Calculated properties

Formula  Space group  Method  Formation energy [eV atom⁻¹]
TiW<sub>7</sub>Se<sub>8</sub>S<sub>8</sub>  P3m1  r2SCAN+D4  -0.79